First-principles data

According to r2SCAN+rVV10, the band of the O-H stretch of hydrogen-bonded OH bonded to Hf and Si (one mode per cell) at the reacting site before the step O-HfCl3* + MeOH → O-HfCl2(OMe)* + HCl (earlier: HfCl4 binds at O-H and loses Cl as HCl) on alpha-cristobalite SiO2 (101) surface carrying 4.9 × 10¹⁴ single silanols/cm² (1.6 nm² cell) (remark: such values missed their lab check in r2SCAN+rVV10; rough for a hydrogen-bonded group) has a ν_anh (Morse estimate) of 3326 cm^-1.